Computed values

amorphous HfO2 bearing 6.7 fluorine atoms per square nanometer, surface F atom (bonded to Hf; 1.8 Å below the adsorbate-free surface's top heavy atom) beside intact adsorbed H2S, coverage 0.84 per nm²; r2SCAN ΔSCF on r2SCAN+rVV10 geometries (remark: its lab check passed, but had no case like this; one small patch, and a learned potential made the glass; the surface is metastable, as it has a lower form); core-level F 1s binding energy (from the vacuum level of the adsorbate-free surface, calibrated to one measured line): 690.39 eV
HCOOH* → CHOH* + O* step on an Ru(0001) slab with 3.1 Me-amd per nm² already adsorbed, 1.59 nm² cell, Me-amd: N,N'-dimethylacetamidinate; harmonic transition-state theory on RPBE//rev-vdW-DF2 (remark: the reactant is unbound in this method, so this means little); log10 of the forward rate constant in s⁻¹ (200 °C): -2.2; log10 of the forward rate constant in s⁻¹ (300 °C): 0.2; log10 of the forward rate constant in s⁻¹ (400 °C): 1.9
(110) surface of germanium with every outermost atom terminated by a single hydrogen atom, etch step (*Ge)(*GeH)2GeCl + HF(g) → (*Ge)(*GeH)GeClF + *GeH2 (HF breaking the Ge-Ge chain bond), 1.36 nm² cell; r2SCAN+rVV10; Ge-F distance at the transition state (a bond that the reaction forms): 2.02 Å; Ge-H distance at the transition state (a bond that the reaction forms): 1.68 Å; F-H distance at the transition state (a bond that the reaction breaks): 1.33 Å; Ge-Ge distance at the transition state (a bond that the reaction breaks): 2.99 Å; lower bound on the transition state's imaginary frequency: 739 cm-1
the reaction AlH2(acac)* → AlH(acac)* + H* on Al-terminated NiAl(100), acac: acetylacetonate; harmonic transition-state theory on optB88-vdW//rev-vdW-DF2 (remark: the same calculation in rev-vdW-DF2 missed its lab check on barriers; a bond is so stretched that an adsorbate may be little more than its pieces); log10 of the forward rate constant in s⁻¹ (200 °C): 10.1; log10 of the forward rate constant in s⁻¹ (300 °C): 10.7; log10 of the forward rate constant in s⁻¹ (400 °C): 11.1
fluorinated (111) face of bixbyite-structured Y2O3 carrying 3.1 bridging fluorine atoms per square nanometer, surface Y atom (bonded to 5 O, and to O of the adsorbate; 1.4 Å below the adsorbate-free surface's top heavy atom) beside reacted acetylacetone (enol) (split into C5H7O2 (on Y) and H (on O)), coverage 0.52 per nm²; r2SCAN+rVV10 (remark: other products may be lower); shortest bond length Y-O: 2.24 Å; longest bond length Y-O: 2.35 Å; bond length Y-O (to the adsorbate): 2.55 Å
second activated complex formed as HF splits the yttrium–oxygen bond of YCl2(H2O)-OY(OH)2(H2O) (a cluster mimicking Y2O3) in aqueous solution, 3 further explicit waters, etchant at 1 mol/L, a path on which the metal first binds the new group; at this point: Y-O breaks; B3LYP-D4/C-PCM; Y-O distance (bond to the leaving group): 3.229 Å; magnitude of the imaginary frequency: 89 cm-1
anatase TiO2 (I41/amd) with Cl on 3.12% of the O sites (1.8×10²¹ cm⁻³), periodic array of neutral dopants, at the undoped r2SCAN lattice, site symmetry m, no spin-orbit coupling; r²SCAN (remark: not checked against measurements); band velocity relative to the undoped band's (corrected for the array's band folding, at the Fermi surface): 0.82; spectral weight kept by the unfolded band (at the Fermi surface): 86 %; share of the band on Cl (at the Fermi surface): 0.3 %; share of the band on the replaced atom before doping (at the Fermi surface): 0.1 %
isolated Mg adatom on Au(111); transition-state theory on PBEsol with r2SCAN+rVV10's prefactor (remark: the same calculation in r2SCAN+rVV10 missed its lab check on barriers; only a scale, as the barrier is under 3 kT); rate per path of hopping in the easiest direction (25 °C): 3.2e+11 s⁻¹; rate per path of hopping in the easiest direction (100 °C): 5.1e+11 s⁻¹; rate per path of hopping in the easiest direction (250 °C): 8.4e+11 s⁻¹; rate per path of hopping in the easiest direction (400 °C): 1.1e+12 s⁻¹
a-SiC:H with 42 at.% H (modeled as Si40C44H60), reaction Si-H + HBr → Si-Br + H2 of one molecule with one Si-H bond, at one 1.48 Å bond picked as typical, with the attacked Si bonded to 1 H and 3 C, and the leaving H to 1 Si; transition-state theory on r2SCAN+rVV10 (remark: not checked against measurements; the glass is a bond-switching model; no tunnelling or back reaction); log10 of the prefactor in s⁻¹ (including the zero-point term, 900 °C): 12.7
pristine β-Si3N4(10-10), etch step *NH + HCl(g) → Cl (on 1 Si) + *NH-H (HCl splitting its H-Cl bond; once the site has reacted with 1 HCl), 1.32 nm² cell; r2SCAN+rVV10 (remark: not checked against measurements; other bonds change too); reaction energy (from the separated reactants to the product): -4.13 eV
HCl/hexagonal La2O3(0001) at 7.5 HCl nm⁻², from the clean surface, reaction HCl(g) → HCl(surface, split or whole), 1.20 nm² cell; r2SCAN+rVV10 (remark: not checked against measurements; a rebuilt layer, which a real surface needn't reach); mean reaction energy (from zero up to this coverage): -2.25 eV; mean reaction energy (from 5.8 per nm² up to this coverage): -2.21 eV
reaction AlH2(Cp)* → AlH2* + (Cp)* on Al-terminated Ni2Al3(10-11); harmonic transition-state theory on r2SCAN+rVV10//rev-vdW-DF2 (remark: the same calculation in rev-vdW-DF2 missed its lab check on barriers; an earlier saddle may be higher; no saddle was found on the path); log10 of the backward rate constant in s⁻¹ (300 °C, per site at unit coverages): 8.0; log10 of the reaction probability per collision from the gas (300 °C): 0.0
reaction Ni(CH3N(CH3)CH2C(CH3)O)(dmap)* → Ni(dmap)* + CH3N(CH3)CH2C(CH3)O* on Ni-terminated δ-Ni2Si(100) (axes b < a < c), dmap: 1-dimethylamino-2-propoxide; harmonic transition-state theory on optB88-vdW//rev-vdW-DF2 (remark: the same calculation in rev-vdW-DF2 missed its lab check on barriers); log10 of the forward rate constant in s⁻¹ (200 °C): 9.7; log10 of the forward rate constant in s⁻¹ (300 °C): 10.4; log10 of the forward rate constant in s⁻¹ (400 °C): 10.9; log10 of the backward rate constant in s⁻¹ (300 °C, per site at unit coverages): 4.3
bare Si0.5Ge0.5(100), with buckled dimers (p(2×2)), etch step (*Ge)(*Si)(*SiI)GeI → (*Ge)(*Si)GeI2 + *Si (I moving from its neighbour; once the site has reacted with 1 I2), 1.22 nm² cell; r2SCAN+rVV10 (remark: not checked against measurements; one random arrangement of the alloy; other bonds change too; the product isn't quite the equation's); reaction energy: 0.34 eV
TiTaN2 in I41/amd, Rh on N's site, an ordered alloy; PBEsol on r2SCAN geometries (remark: not checked against measurements); solution energy (against bulk Rh and N2): 6.12 eV
amorphous InGaZnO4 cooled from the melt at 3 K/ps, O atom (bonded to 1 In and 3 Zn; 3.34 Å from the defect) at an O vacancy with one H 4.4 Å away (charge +1; as H on metal; the missing O was bonded to 2 Ga and 1 Zn; the metals nearest to the vacant site are Ga at 1.8 Å, Ga at 2.0 Å, Zn at 2.7 Å, Zn at 2.9 Å and Zn at 3.2 Å); r²SCAN (remark: such values missed their lab check; a learned potential made the glass); quadrupole coupling C_Q of ¹⁷O: 0.89 MHz; field-gradient asymmetry η: 0.77
Pt(MeCp)Me3 adsorbed on 4H-SiC(0001), with one H on each top Si atom, coverage 1.02 per nm², intact; ωB97M-V//r2SCAN+rVV10 (remark: not checked against measurements); adsorption energy (negative if bound): -0.57 eV
Ru at the coincidence-lattice interface between Ir(111) and Si-terminated 3C-SiC(111), one solute atom per 0.77 nm², matched at 4:3 surface cells, rotated by 30°, SiC strained by 1.9% and 1.9%; RPBE (remark: the same calculation in r2SCAN missed its lab check; an idealized interface, with no sites tried inside the SiC; the conductor would break within itself first; includes a transfer of charge that parted faces wouldn't have); Rice-Wang change in the work of separation per solute atom (negative if embrittling) (solute on the SiC fracture surface): 0.13 eV
H diffusion along the Σ9 (221)[1-10] symmetric tilt grain boundary in fcc Cu; r²SCAN (remark: this method missed its lab check); energy of the substitutional H above the most stable state of H there: 0.60 eV; energy of the interstitial H above the most stable state of H there: 0.00 eV
Cl_O defect in a-In-Ga-Zn-O with a cation ratio of In:Ga:Zn = 4:2:3, mean over sites; HSE (remark: a learned potential made the glass; not checked against measurements; some of the neutral vacancies are shallow in r2SCAN, and may ionise in a larger cell); Fermi level, counted upwards from the conduction band minimum, at which the ion takes two electrons and parts into a neutral O vacancy and a distant ion (charge +1): 0.53 eV
isolated slab with 6 metal-atom layers built from bulk P21/c ZrO2 in the (-111) orientation, with 2 H2O taken up on each face, doped with 1 Si for Zr per 44 Å² cell, dopants in the middle layers; r2SCAN on r2SCAN+rVV10 geometries (remark: not checked against measurements; sensitive to the arrangement of H); magnitude of the change on doping in the vacuum-level step: 0.46 eV
zinc-blende GaP in F-43m, Li on Ga's site, charge -2, atom: Ga with 4 P at 2.31 to 2.38 Å, 3.8 Å from the defect; PBEsol ΔSCF on r2SCAN geometries (remark: such values missed their lab check, which had only other elements; one k-point can split like atoms by about 0.3 eV); core-level Ga 2p binding-energy shift (relative to the perfect crystal): -0.64 eV
gas-phase reaction Ga(CF3)Cl2 → GaCl2 + CF3; a collision-limit estimate on ωB97M-V//PBE0-D3(BJ) (remark: not checked against measurements); log10 of an upper bound on the high-pressure rate constant in s⁻¹ (200 °C): -12.0; log10 of an upper bound on the high-pressure rate constant in s⁻¹ (300 °C): -6.6; log10 of an upper bound on the high-pressure rate constant in s⁻¹ (400 °C): -2.9
monoclinic ZrO2, scandium-chlorine pair (Sc_Zr–Cl_O), charge -1, spin 1/2, on the O site with 3 Zr at a mean 2.09 Å, about C1 symmetry, nucleus: Zr with 7 O at 2.05 to 2.30 Å, 5.6 Å from the atom with the most spin; HSE (remark: not checked against measurements); quadrupole coupling eQVzz/h of ⁹¹Zr: -25.8 MHz; field-gradient asymmetry η: 0.28